Calculated properties

[PBEsol at r²SCAN's lattice] bixbyite In2O3, (Si_In + V_In) complex, charge -2, C1 symmetry, local vibrational mode: the 2nd highest of 4 (remark: its lab check passed, but had no case like this): harmonic wavenumber = 810 cm-1
[PBEsol] Si diffusion along the Σ13 (31-40)[0001] symmetric tilt grain boundary in hcp Ru (remark: the same calculation in r2SCAN missed its lab check): segregation energy from its most stable site in bulk Ru (negative if bound) = -1.47 eV
[binary-encounter-Bethe (BEB) theory on G0W0 levels//ωB97X-D3(BJ)] gaseous CH2F2, name: difluoromethane (remark: not checked against measurements): total electron-impact ionization cross section at 15 eV = 0.0584 Å², total electron-impact ionization cross section at 20 eV = 0.637 Å², total electron-impact ionization cross section at 30 eV = 2.13 Å², total electron-impact ionization cross section at 50 eV = 3.79 Å², total electron-impact ionization cross section at 70 eV = 4.47 Å², total electron-impact ionization cross section at 100 eV = 4.77 Å²
[r²SCAN+rVV10] single F adatom on the Mg(0001) surface (remark: this method missed its lab check on barriers): hopping diffusion barrier in the easiest direction = 0.291 eV
[LAK on r²SCAN geometries] In-Ga-O in the amorphous phase (In:Ga at. ratio 1:1), Ga atom (neighbours O at 1.84, 1.90 and 1.91 Å; nearest metal In at 3.06 Å; 2.83 Å from the defect) with the most spin in its sphere at an O vacancy holding one H (charge 0; as H on metal; the missing O was bonded to 1 In and 2 Ga; nearest metals Ga at 1.8 Å, In at 2.1 Å, Ga at 2.8 Å, In at 3.5 Å and Ga at 3.7 Å) (remark: not checked against measurements; a learned potential made the glass; it may ionize in a larger cell; the isotropic part lacks core polarization; this form is never the stable one in HSE06): isotropic ⁶⁹Ga hyperfine coupling = 3784 MHz, principal ⁶⁹Ga hyperfine value (smallest in size) = 3698 MHz, principal ⁶⁹Ga hyperfine value (middle in size) = 3701 MHz, principal ⁶⁹Ga hyperfine value (largest in size) = 3952 MHz
[HSE06] cubic InP (F-43m), Au_In defect, charge +1, spin 3/2, about Td symmetry, nucleus: P with 4 In at 2.56 Å, 10.54 Å from the atom with the most spin, mean of 12 alike (remark: the ground state is unsure): net spin on the atom (in its Voronoi cell) = 0.010 electrons, net p spin on the atom (in its PAW sphere) = 0.006 electrons
[RPBE on r²SCAN geometries] RhSi (Pnma), vacancy-mediated migration of Be, Si-site species + V_Si pair, cell setting b < a < c, chemical-potential range cut off by elemental precipitation or spontaneous vacancies, stability against other compounds not imposed (remark: the same calculation in r2SCAN missed its lab check; diffusion in real samples may be far faster): activation energy of diffusion with equilibrium vacancies (Rh-rich) = 1.89 eV, activation energy of diffusion with equilibrium vacancies (Si-rich) = 3.47 eV
[ωB97X-D3(BJ)] gaseous Zr(NH2)3Cl: dipole moment = 2.96 D